DFT results

Q: What does r2SCAN+U give for monoclinic Fe5O6F2 (space group C2)?
A: The largest atomic moment is 3.82 μB, the magnetisation is 0.31 T and the lead of parallel spins over the best other order is -224 meV per magnetic atom.

Task: estimate the DFT-r2SCAN result for hexagonal CeRu6B3 (space group P-6).
Answer: formation energy -0.1 eV/atom

Q: What does r2SCAN+U give for YMoF6 (space group Fm-3m)?
A: The formation energy is -3.6 eV/atom.

Task: estimate the DFT-r2SCAN result for tetragonal Mn2Fe2Se5 (space group I-4).
Answer: calculated least direct gap 0.66 eV